## aqueous cleavage of the Si-Si bond of SiH3-SiH3 (a cluster model of silicon) by F⁻, 3 further explicit waters, etchant at 1 mol/L, associative path
ωB97M-V/SMD//B3LYP-D4 results
remark: this method missed its lab check; no saddle was found, so a constrained structure stands in for it
ΔEel(TS2, Si–Si cleavage) vs. separated reactants: 30.8 kJ mol⁻¹
electronic energy at the third saddle point (forming Si···O bond) with the separated reactants taken as zero: 35.0 kJ mol⁻¹

## aqueous oxidation of the Si-H bond of Si(OSiH3)(SiH3)2-H (a cluster model of silicon's native oxide) by HO2⁻, 3 further explicit waters, etchant at 1 mol/L, multistep oxidation
ωB97M-V/SMD//B3LYP-D4 results
remark: this method missed its lab check; probably too high, as this functional overestimates saddles with a long O-O bond
electronic energy of the second transition state relative to the separated reactants (H-O forms, Si-H breaks and O-O breaks): -9.1 kJ/mol

## aqueous-phase Si-C bond scission by acidic hydrolysis (H₃O⁺) in the Si(OH)₃-CH₂SiH₃ cluster model of SiC or SiCO, 2 further explicit waters, etchant at 1 mol/L, dissociative path
ωB97M-V/SMD//B3LYP-D4 results
remark: this method missed its lab check; no saddle was found, so a constrained structure stands in for it; probably too high, as the hydronium must stay beside the bond
electronic energy change from the isolated reactants to transition state 2 (Si-C bond dissociation): 96.1 kJ mol⁻¹

## Si-Si bond scission by HF(aq) in Si(SiH₃)(SnH₃)(OH)-SiH₃ (a molecular model of SiGeSn), 3 further explicit waters, etchant at 1 mol/L, associative path
ωB97M-V/SMD//B3LYP-D4 results
remark: this method missed its lab check; a structure keeps a stray imaginary mode
electronic energy of the second transition state relative to the separated reactants (Si-Si breaks and 2 H transfers): 39.4 kJ/mol

## neutral aqueous hydrolysis of In(OH)₂(H₂O)–SbH₂ (a cluster mimicking InSb) at the In–Sb bond, 3 further explicit waters, in pure water, hydrolysis
ωB97M-V/SMD//B3LYP-D4 results
remark: this method missed its lab check; no saddle was found, so a constrained structure stands in for it; includes the metal's uptake of water; the metal may hold too few waters
electronic energy change from the isolated reactants to transition state 2 (In-Sb bond dissociation): 29.4 kJ mol⁻¹

## the aqueous cleavage of the Si-Ge bond of SiH(GeH3)(SiH3)-GeH3 (a cluster model of SiGe) by F⁻, 3 further explicit waters, etchant at 1 mol/L, associative path
ωB97M-V/SMD//B3LYP-D4 results
remark: this method missed its lab check; no saddle was found, so a constrained structure stands in for it
electronic energy change from the isolated reactants to transition state 2 (Si-Ge bond dissociation): 20.4 kJ mol⁻¹

## breaking of the Si–N linkage by the HF₂⁻ ion in water for hydrogen-rich nitride or polysilazane modeled as the SiH₃-NHSiH₃ cluster, 3 further explicit waters, etchant at 1 mol/L, associative path
ωB97M-V/SMD//B3LYP-D4 results
remark: this method missed its lab check; no saddle was found, so a constrained structure stands in for it
electronic energy change from the isolated reactants to transition state 2 (Si-N bond dissociation): -36.4 kJ mol⁻¹

## oxidative reaction between the HO₂⁻ ion and the Si–H bond of Si(SiH₃)₂F–H (a molecular model of silicon) in aqueous medium, 3 further explicit waters, etchant at 1 mol/L, multistep oxidation
ωB97M-V/SMD//B3LYP-D4 results
remark: this method missed its lab check; probably too high, as this functional overestimates saddles with a long O-O bond
electronic energy of the second transition state relative to the separated reactants (H-O forms, Si-H breaks, O-O breaks and H transfer): -13.5 kJ/mol

## the aqueous oxidation of the Ge-Ge bond of GeH2(OH)-GeH3 (a cluster model of germanium) by peracetic acid, 3 further explicit waters, etchant at 1 mol/L, multistep oxidation
ωB97M-V/SMD//B3LYP-D4 results
remark: this method missed its lab check; probably too high, as this functional overestimates saddles with a long O-O bond
electronic energy of the second transition state relative to the separated reactants (Ge-O forms, Ge-Ge breaks, O-O breaks and 4 H transfers): 58.9 kJ/mol

## the aqueous cleavage of the Si-O bond of Si(OH)2F-OSiH3 (a cluster model of SiO2) by acid hydrolysis with H3O⁺, 1 further explicit water, etchant at 1 mol/L, associative path
ωB97M-V/SMD//B3LYP-D4 results
remark: this method missed its lab check; a structure keeps a stray imaginary mode; with so few waters the separated reactants lie too high, so the etchant seems too reactive
electronic energy of the second transition state (Si–O bond breaking with hydrogen transfer) with respect to the isolated reactants: 27.2 kJ mol⁻¹

## Ge-H oxidation in Ge(SiH₃)F₂-H (SiGe model cluster) by CH3COOOH(aq), 3 further explicit waters, etchant at 1 mol/L, multistep oxidation
ωB97M-V/SMD//B3LYP-D4 results
remark: this method missed its lab check; probably too high, as this functional overestimates saddles with a long O-O bond
electronic energy of the second transition state relative to the separated reactants (H-O forms, Ge-H breaks, O-O breaks and H transfer): 79.0 kJ/mol

## aqueous cleavage of the B-O bond of [B(OH)F2-OSiH3]⁻ (a cluster model of borosilicate glass) by acid hydrolysis with H3O⁺, 3 further explicit waters, etchant at 1 mol/L, dissociative path
ωB97M-V/SMD//B3LYP-D4 results
remark: this method missed its lab check; no saddle was found, so a constrained structure stands in for it
second-transition-state electronic energy ΔE measured from the isolated reactants (B–O bond making): -4.3 kJ mol⁻¹

## the aqueous cleavage of the Ge-Sn bond of Ge(OH)3-SnH3 (a cluster model of GeSn) by HF, 3 further explicit waters, etchant at 1 mol/L, associative path
ωB97M-V/SMD//B3LYP-D4 results
remark: this method missed its lab check; the vibrations don't confirm a saddle
electronic energy change from the isolated reactants to transition state 2 (Ge-Sn bond dissociation): 71.0 kJ mol⁻¹

## aqueous-phase oxidation of Ga(OH)₂(H₂O)-NH₂ (a model cluster for GaN) with H₂O₂ at the Ga-N bond, 3 further explicit waters, etchant at 1 mol/L, multistep oxidation
ωB97M-V/SMD//B3LYP-D4 results
remark: this method missed its lab check; probably too high, as this functional overestimates saddles with a long O-O bond; includes the metal's uptake of water; the metal may hold too few waters
electronic energy of the second transition state relative to the separated reactants (N-O forms, Ga-N breaks, O-O breaks and H transfer): 110.2 kJ/mol

## reaction of H₃O⁺(aq) with the GaAs model cluster Ga(OH)₂(H₂O)-AsH₂ that hydrolyzes the Ga–As bond, 1 further explicit water, etchant at 1 mol/L, hydrolysis
ωB97M-V/SMD//B3LYP-D4 results
remark: this method missed its lab check; the vibrations don't confirm a saddle; includes the metal's uptake of water; the metal may hold too few waters; with so few waters the separated reactants lie too high, so the etchant seems too reactive
electronic energy change from the isolated reactants to transition state 2 (Ga-As bond dissociation): -50.5 kJ mol⁻¹

## the aqueous cleavage of the Mo-O bond of MoO2(OH)-OMoO2OH (a cluster model of MoO3) by Cl⁻, 3 further explicit waters, etchant at 1 mol/L, a path on which the metal first binds the new group
ωB97M-V/SMD//B3LYP-D4 results
remark: this method missed its lab check; the vibrations don't confirm a saddle; includes the metal's uptake of water; the metal may hold too few waters; forms with a further bridge, which can be much lower, were left out
electronic energy change from the isolated reactants to transition state 2 (Mo-O bond dissociation): -45.7 kJ mol⁻¹

## aqueous-phase scission of the silicon–germanium bond in SiH(GeH₃)₂-GeH₃ (a molecular model for SiGe) by the HF₂⁻ ion, 3 further explicit waters, etchant at 1 mol/L, associative path
ωB97M-V/SMD//B3LYP-D4 results
remark: this method missed its lab check; no saddle was found, so a constrained structure stands in for it
electronic energy change from the isolated reactants to transition state 2 (Si-Ge bond dissociation): 37.8 kJ mol⁻¹

## aqueous-phase reaction of HF₂⁻ with the hydrogen-terminated Si10 cage that cleaves the Si(OH)-Si bond at a corner representing the (111) surface, 3 further explicit waters, etchant at 1 mol/L, associative path
ωB97M-V/SMD//B3LYP-D4 results
remark: this method missed its lab check; no saddle was found, so a constrained structure stands in for it
electronic energy of the second transition state relative to the separated reactants (Si-Si breaks and H transfer): 2.5 kJ/mol

## oxidative reaction between the HO₂⁻ ion and the Si–H bond of Si(SiH₃)F₂–H (a molecular model of silicon) in aqueous medium, 3 further explicit waters, etchant at 1 mol/L, multistep oxidation
ωB97M-V/SMD//B3LYP-D4 results
remark: this method missed its lab check; probably too high, as this functional overestimates saddles with a long O-O bond
electronic energy of the second transition state relative to the separated reactants (H-O forms, Si-H breaks, O-O breaks and H transfer): -31.5 kJ/mol

## Si–Ge bond cleavage in Si(GeH₃)(OH)₂-GeH₃ (a cluster model of SiGe) by NH₃ in aqueous solution, 3 further explicit waters, etchant at 1 mol/L, associative path
ωB97M-V/SMD//B3LYP-D4 results
remark: this method missed its lab check; the vibrations don't confirm a saddle
electronic energy change from the isolated reactants to transition state 2 (Si-Ge bond dissociation): -2.7 kJ mol⁻¹

## oxidative reaction between the HO₂⁻ ion and the Si–H bond of SiH(SiH₃)₂–H (a molecular model of silicon) in aqueous medium, 3 further explicit waters, etchant at 1 mol/L, multistep oxidation
ωB97M-V/SMD//B3LYP-D4 results
remark: this method missed its lab check; probably too high, as this functional overestimates saddles with a long O-O bond
electronic energy of the second transition state relative to the separated reactants (H-O forms, Si-H breaks, O-O breaks and H transfer): 35.2 kJ/mol

## neutral aqueous hydrolysis of In(OH)₂(H₂O)–PH₂ (a cluster mimicking InP) at the In–P bond, 3 further explicit waters, in pure water, hydrolysis
ωB97M-V/SMD//B3LYP-D4 results
remark: this method missed its lab check; no saddle was found, so a constrained structure stands in for it; includes the metal's uptake of water; the metal may hold too few waters
electronic energy change from the isolated reactants to transition state 2 (In-P bond dissociation): 61.3 kJ mol⁻¹

## the aqueous cleavage of the Si-Si bond of Si(SiH3)2F-SiH3 (a cluster model of silicon) by OH⁻, 3 further explicit waters, etchant at 1 mol/L, associative path
ωB97M-V/SMD//B3LYP-D4 results
remark: this method missed its lab check; no saddle was found, so a constrained structure stands in for it
ΔEel(TS2, Si–Si cleavage) vs. separated reactants: -58.8 kJ mol⁻¹